DFT results

With HSE06@PBE, we obtain for the (11-20) surface of Cd2SeTe (R3m) (11.1 Å film) a calculated band gap of 1.88 eV.
With GGA-PBEsol, we obtain for the (111) surface plane of ZrCs₂I₆ (Fm3̄m) (6.7 Å film) a calculated band gap of 1.94 eV.
Calculations on Ta3HfNbC5 (Cm) with MACE-MPA-0 (machine-learned potential) yield a bulk modulus of 271 GPa.
Calculations on AlGaO₃ (R3) with GGA-PBEsol yield an elastic constant C44 of 81.22 GPa.
Calculations on the (001) surface of RhSn (P213) (10.3 Å film) with PET-OMat-S (machine-learned potential) yield a surface energy of 0.94 J/m².
Calculations on Sb incorporated on the Se sublattice (site 3 of 4) in SnTiSe₄ (P3m1) (1 in 16) with optB88-vdW yield a calculated gap between filled and empty levels of 0.000 eV.
Calculations on the (11-20) surface of In2AlPSb2 (P3m1) (8.7 Å film) with GGA-PBE yield an ionization energy of 4.84 eV.
With GGA-PBEsol, we obtain for neutral Zn on the Te site in wurtzite ZnTe (36-atom cell, Te-rich) a formation energy of 4.27 eV.
With GGA-PBE, we obtain for Ge₂Sb₂Se₅ (Cm) (remark: doubtful: it includes the strain energy of another functional's geometry) a formation energy of -0.19 eV per atom.
With SCAN, we obtain for a two-dimensional crystal of SnO (Pmn2₁) (1 layer) (remark: doubtful: it includes the strain energy of another functional's geometry) a formation energy of -1.29 eV per atom.
With r²SCAN+D3(BJ), we obtain for a sheet of BiSbSeTe2 (P2/m) (3 layers) a calculated smallest direct gap of 0.554 eV.
With MACE-MPA-0 (machine-learned potential), we obtain for a neutral O interstitial in Hf2Ge (I4/mcm) (24-atom cell, Hf-rich) a formation energy of -4.43 eV.
Calculations on Sb2SSeTe (R3m) with r²SCAN+D4 yield a calculated band gap of 0.61 eV.
When SiO2 (amorphous) is measured, the mean surface energy is 0.259 J/m² (296 K, surface in air, HF solution calorimetry). With r²SCAN, we obtain for the (001) surface of α-cristobalite SiO2 (P41212) (10.6 Å film) (remark: doubtful: it includes the strain energy of another functional's geometry) a surface energy of 2.16 J/m².
Calculations on O incorporated on the N sublattice in hexagonal H₄NF (1 in 6) with RPBE yield a calculated widest gap near the Fermi level of 6.241 eV and a calculated gap between filled and empty levels of 0.000 eV.
With LAK, we obtain for In₅P₂As₃ (Imm2) an electron effective mass of 0.07 electron masses.
Calculations on a neutral O interstitial in LiCr3O8 (Pnnm) (48-atom cell) with r²SCAN (remark: not the ground state) yield a largest shift of a host atom of 0.364 Å.
Calculations on Al incorporated on the B sublattice in AlB2-type MgB₂ (1 in 16) with GGA-PBE (remark: doubtful: it includes the strain energy of another functional's geometry) yield a substitution energy of 2.57 eV.
Calculations on In incorporated on the Sn sublattice (site 1 of 3) in Sn₃GeO₈ (P2) (1 in 6) with r²SCAN yield a net spin moment of the cell of 1 μB and a largest spin moment on one atom of 0.186 μB.
With GGA-PBE, we obtain for ZnHgMgTe₃ (P3m1) a formation energy of -0.48 eV per atom.
Calculations on C incorporated on the N sublattice (site 2 of 8) in Al₇GaN₈ (Pm) (6.25% C) with GGA-PBEsol (remark: doubtful) yield a calculated widest gap near the Fermi level of 3.149 eV.
Calculations on the (010) surface of NbW2 (Cmmm) (4.5 Å film) with GGA-PBE yield a density of states within about 0.2 eV of the Fermi level of 1.109 states/eV per atom.
Calculations on the (101̄0) surface plane of Al₃ScO₆ (P3̄m1) (5.4 Å film) with HSE yield a calculated smallest direct gap of 4.634 eV.
With MACE-MPA-0 (machine-learned potential), we obtain for a neutral C vacancy in Ti3CN2 (P21/m) (24-atom cell, from the pure elements) a formation energy of 1.35 eV.
With GGA-PBEsol, we obtain for LiLaSb2 (P4/nmm) a lattice constant a of 4.341 Å, a lattice constant c of 10.87 Å, a density of 6.314 g/cm³, a mean distance to the nearest neighbour of 2.976 Å and a shortest distance between two atoms of 2.786 Å.
With GGA-PBEsol, we obtain for SnSi2O6 (C2) a volume of 14.1 Å³ per atom.
Calculations on the (11-20) surface of MgCdZn3S5 (R3m) (5.8 Å film) with r²SCAN (remark: doubtful: it includes the strain energy of another functional's geometry) yield a surface energy of 0.53 J/m².
Calculations on the (100) surface plane of Be₂CaGe₂ (P4/nmm) (12.1 Å film) with PET-OMAD-S (machine-learned potential) yield a surface energy of 0.97 J/m².
With GGA-PBEsol, we obtain for CuAl (R3̄m) a density of states within about 0.2 eV of the Fermi level of 0.337 states/eV per atom.
Calculations on a two-dimensional crystal of ZrHfS₄ (C2/m) (2 layers) with DFT-LDA yield an electron affinity of 5.59 eV.
With GGA-PBEsol, we obtain for the (100) surface plane of Al₅V₂ (P4/mbm) (4.5 Å film) a mean distance to the nearest neighbour of 2.582 Å, a distance between the film's outermost nuclei of 4.036 Å and a shortest distance between two atoms of 2.555 Å.
With HSE06@PBE, we obtain for the (100) surface plane of GeSi₅ (I4̄m2) (3.9 Å film, hydrogen-capped) a calculated smallest direct gap of 2.882 eV.